Computed values

Calculations on the gas-phase reaction CH3CH2NHCH3 → CH3CH2NH + CH3 with r2SCAN+rVV10//PBE0-D3(BJ) (remark: not checked against measurements) yield a ΔH_r(T = 298 K) of 305.5 kJ mol⁻¹. With PW6B95-D3(BJ)//ωB97X-D3(BJ), we obtain for the gas-phase silylation Ir(MeCp)(cod) + SiH4 → Ir(SiH3)(cod) + MeCpH (MeCpH: 1-methylcyclopentadiene, cod: 1,5-cyclooctadiene) (remark: not checked against measurements) a ΔH_r(T = 298 K) of 197.6 kJ mol⁻¹. Calculations on the gas-phase ligand exchange IrF6 + AlCl3 → IrClF5 + AlCl2F with PW6B95-D3(BJ)//ωB97X-D3(BJ) (remark: not checked against measurements; strong spin-orbit coupling is left out) yield a ΔH_r(T = 298 K) of -63.6 kJ mol⁻¹. Calculations on the gas-phase reaction SiMe(NMe2)3 + H2O → Si(NMe2)3(OH) + CH4 with r2SCAN-D4//PBE0-D3(BJ) yield a 298 K reaction enthalpy of -119.9 kJ mol⁻¹. With PW6B95-D3(BJ)//ωB97X-D3(BJ), we obtain for the abstraction SiH3N(CH3)2(g) + NH2(g) → SiH2N(CH3)2(g) + NH3(g) a ΔH_r(T = 298 K) of -80.1 kJ mol⁻¹. Calculations on the gas-phase reaction ZrCl3(NiPr2) → ZrCl3(NHiPr) + propene with PBE0-D3(BJ) (remark: not checked against measurements) yield a 298 K reaction enthalpy of 89.7 kJ mol⁻¹ and an entropy of reaction, ΔS_rxn (T = 298 K, P = 1 bar) of 197 J/(mol K). With r2SCAN-D4//ωB97X-D3(BJ), we obtain for the gas-phase abstraction Ir(EtCp)(chd) + OH → Ir(cyclo[C(CHCH3)CHCHCHCH])(chd) + H2O (chd: 1,3-cyclohexadiene) (remark: the same calculation in ωB97M-V missed its lab check on transition metals' reaction enthalpies) a ΔH_r(T = 298 K) of -129.1 kJ mol⁻¹. Calculations on the gas-phase reaction Hf(iPr)4 → HfH(iPr)3 + propene with CCSD(T)//PBE0-D3(BJ) (remark: not checked against measurements) yield a 298 K reaction enthalpy of 109.0 kJ mol⁻¹. Calculations on the gas-phase reaction RuF3 → RuF2 + F with ωB97M(2)//PBE0-D3(BJ) (remark: not checked against measurements; spin-orbit coupling is treated only roughly) yield a ΔH_r(T = 298 K) of 315.7 kJ mol⁻¹. Calculations on the gas-phase reaction Mn(MeCp)(CO)3 + HF → MnF(CO)3 + MeCpH with PBE0-D3(BJ) (remark: not checked against measurements) yield a 298 K reaction enthalpy of 183.6 kJ mol⁻¹ and an entropy of reaction, ΔS_rxn (T = 298 K, P = 1 bar) of 57 J/(mol K). With CCSD(T)//ωB97X-D3(BJ), we obtain for AlH(CH3)2 + SiHCl3 → Al(SiCl3)(CH3)2 + H2 (silylation, gas phase) (remark: not checked against measurements) a ΔH_r(T = 298 K) of -0.4 kJ mol⁻¹. With ωB97M-V//PBE0-D3(BJ), we obtain for the gas-phase reaction InCl2(StBu) → InCl2(SH) + Me2C=CH2 (remark: not checked against measurements) a 298 K reaction enthalpy of 76.4 kJ mol⁻¹, a reaction free energy at 298 K and 1 bar of 20 kJ mol⁻¹, a reaction free energy at 500 K and 1 bar of -21 kJ mol⁻¹ and a reaction free energy at 700 K and 1 bar of -61 kJ mol⁻¹.